TaScN2 (#194)
functional: DFT-r2SCAN
V/N: 10.7 Å3/atom

In2PO4F (#33)
functional: DFT-HSE06
ΔH_f: -2.03 eV per atom

TiCrO2N (#2)
functional: DFT-r2SCAN
mass density: 4.83 g/cm3
cohesive energy: 6.01 eV per atom

PHF4 (#42)
functional: r2SCAN+rVV10
mass density: 2.50 g/cm3
decomposition energy (negative if stable): 29 meV atom⁻¹
cohesive energy: 3.85 eV per atom

HfPo (#129)
functional: r2SCAN+D4
mass density: 11.58 g/cm3
decomposition energy (negative if stable): 19 meV atom⁻¹
density of states at the Fermi energy: 0.80 per eV per atom

NiNb4Ge (#97), (310) facet, ISPIN = 1
functional: DFT-r2SCAN
E_surf: 2.57 J m-2

V3Li5O8 (#12)
functional: r2SCAN+U
V/N: 8.5 Å3/atom

Mn2MgCaO4 (#166)
functional: a symmetry test for piezoelectricity
maximum thickness-extensional electromechanical coupling k_t²: 0.0 %
maximum longitudinal piezoelectric strain coefficient: 0.0 pC/N
unsigned longitudinal piezoelectric modulus d in the c direction: 0.0 pC/N
highest longitudinal piezoelectric stress constant: 0.00 C/m2
maximum effective transverse piezoelectric coefficient e31,f: 0.00 C/m2
maximum piezoelectric voltage constant g_33: 0.0 mV m/N

HfLu2N3 (#164)
functional: DFT-r2SCAN
mass density: 12.56 g/cm3
decomposition energy (negative if stable): 4 meV atom⁻¹
cohesive energy: 6.95 eV per atom
density of states at the Fermi energy: 0.16 per eV per atom

Pt2SrAs2 (#60), temperature: 300
functional: DFT-r2SCAN
c-axis lattice thermal conductivity at 300 K from the Boltzmann transport equation with r2SCAN: 4.62 W/m·K

GaInTe5 (#82)
functional: DFT-r2SCAN
V/N: 34.7 Å3/atom

RuNiLaP2 (#119)
functional: DFT-r2SCAN
ΔH_f: -1.05 eV per atom

InCdLiP2 (#115)
functional: DFT-r2SCAN
V/N: 21.6 Å3/atom

In4Se3 (#58)
functional: r2SCAN+rVV10
V/N: 27.7 Å3/atom

AlGaCs4Sb4 (#62)
functional: DFT-r2SCAN
magnetization M: 0.00 μB/atom

TcIrMg2O6 (#2)
functional: DFT-r2SCAN
incompressibility: 171 GPa

In4Ge4O13F (#44), ISPIN = 1
functional: DFT-r2SCAN
mass density: 6.79 g/cm3
cohesive energy: 4.65 eV per atom
density of states at the Fermi energy: 0.072 per eV per atom

Be2GeS4 (#121)
functional: DFT-HSE06
calculated electronic band gap: 3.13 eV

W3V2Si3C (#193)
functional: DFT-r2SCAN
shear elastic modulus: 143 GPa
modulus of elasticity: 359 GPa

Ta4Cu2O11 (#19)
functional: r2SCAN+U
incompressibility: 190 GPa

Mo2MnB2 (P4/mbm), (100) surface
functional: DFT-r2SCAN
E_surf: 3.18 J m-2

TaZr2GaO8 (#2)
functional: DFT-HSE06
calculated electronic band gap: 5.10 eV

Ti5Ge2N8 (R-3m)
functional: DFT-r2SCAN
reflectance difference between polarizations at 800 nm: 8 points

Ga2ZnGeP4 (#121)
functional: HSE06 with spin-orbit coupling where it matters, over all directions
average electron effective mass: 0.54 m0